LDA gives Pt2AuGa2(100) (P4/mbm) (14.8 Å film) a work function of 5.08 eV. HSE06 gives a film with its surfaces parallel to the (111) planes of PdIn2 (about 7 Å thick) a work function of 4.11 eV. HISS predicts that CaNi2In2(100) (I4/mmm) (8.6 Å film) has a work function of 3.94 eV. r²SCAN predicts that a (110) film of ScPt (about 14 Å thick, with Pd for the outermost Pt) has a work function of 3.67 eV.